The (100) surface of RbAgO2 [Cmcm] (4.6 Å film) was studied in HISS, where its calculated E_g (direct) equals 3.967 eV. A free-standing 2D crystal of ordered ZrSe1.5Te0.5 [#9] (number of layers: 1) was studied in HSE06+D3, where its calculated E_g (direct) equals 0.799 eV. The (010) surface of Sr2PbSnO6 [P21/c] (5.9 Å film) was studied in r2SCAN+rVV10, where its calculated E_g (direct) equals 1.835 eV. Within HSE06, a free-standing 2D crystal of AlB2N3 [#193] (5-layer slab) is found to have a calculated E_g (direct) of 4.485 eV. BaCu2HfSe4 [#23] was studied in r2SCAN+SOC, where its calculated E_g (direct) equals 1.607 eV. Within HSE06+D3, a free-standing 2D crystal of Hf2ZrS4Se2 [#5] (number of layers: 1) is found to have a calculated E_g (direct) of 2.426 eV and an orientationally averaged effective hole mass (harmonic average) of 0.245 m0. Ag2GeSTe2 [#36] was studied in HSEsol, where its calculated E_g (direct) equals 0.886 eV. Mg2V2O7 [C2/m] was studied in PBEsol, where its calculated E_g (direct) equals 2.686 eV. The (100) surface of Tl5Br4I [C2/m] (13.5 Å film) was studied in HSE06, where its calculated E_g (direct) equals 3.226 eV. Within r2SCAN+D3(BJ), a free-standing 2D crystal of 3R-tungsten(IV) sulfide [#160] (3-layer slab) is found to have a calculated E_g (direct) of 1.853 eV. Experimentally, bulk WS2 (3R, R3m) has a smallest direct gap of 2.06 eV (77 K, A exciton transition energy, exciton binding not added). NbSe2Cl2 [#2] was studied in GW (G0W0@PBE), where its calculated E_g (direct) equals 1.908 eV. Within HSE06, the (100) surface of La2NBi [#129] (11.9 Å slab) (remark: doubtful: the gap is so narrow that the bands may be crossed or inverted) is found to have a calculated E_g (direct) of 0.112 eV. The (010) surface of MgCdHgTe3 [Cm] (4.6 Å film) was studied in HSEsol, where its calculated E_g (direct) equals 2.674 eV. Within HSE12, the (010) surface of potassium cyanide [#9] (10.9 Å slab) is found to have a calculated E_g (direct) of 6.832 eV. Within mTASK, the (100) surface of ordered Mg0.4Cd0.6S [#44] (8.1 Å slab) is found to have a calculated E_g (direct) of 4.163 eV. Within HSE06, In4AlPAs4 [I-4m2] is found to have a calculated E_g (direct) of 0.954 eV.